formula  system  theory  shortest bond from adsorbate C to surface Zr [Å]  largest change in C-O bond length on adsorption [Å]
CO adsorbed on hydroxylated m-ZrO2(-111), 4.5 bridging OH nm⁻²  undissociated, 0.75 molecules/nm²  r2SCAN+rVV10  2.60  -0.002